hydroxylated wurtzite ZnO(0001) surface with a bridging OH density of 5.6 nm⁻², reaction O-ZnEt* + H2O → O-Zn(OH)* + C2H6 (co-reactant's ligand exchange; following O-H* + ZnEt2 → O-ZnEt* + C2H6; the grafted Zn is bonded to one O and one OH of the surface), periodic surface cell, 1.08 nm² by r2SCAN+rVV10 (remark: the polar slab has an unscreened field) -> Bader charge of the reacting Zn atom at the transition state 1.19 e, Bader charge of the reacting C atom at the transition state -0.36 e, Bader charge of the reacting O atom at the transition state -1.24 e, Bader charge of the reacting H atom at the transition state 0.42 e